DFT results

When sodium hydrosulfide (R3m, No. 160) is calculated with HSE06+D3, the calculated band gap is 4.56 eV.
When zinc selenocyanate (I-4, No. 82) is calculated with HSE, the calculated band gap is 4.67 eV.
We ran r²SCAN on Ni2Li3Si2 (R-3m, No. 166) and found that its calculated band gap is 0.00 eV.
When PtK2Te2 (Immm, No. 71) is calculated with DD-r2SCANH with spin-orbit coupling, the calculated band gap is 1.75 eV.
When AgPH2Se2 (C2/m, No. 12) is calculated with HSE, the calculated band gap is 1.98 eV.
When CdLi2GeO4 (I-42m, No. 121) is calculated with DD-RSH-CAM with spin-orbit coupling, the calculated band gap is 5.68 eV.
We ran HSE on K2CeF6 (P-62m) and found that its calculated band gap is 4.41 eV.
We ran HSE on ZnGeAsP (Pmc2_1, No. 26) and found that its calculated band gap is 0.90 eV.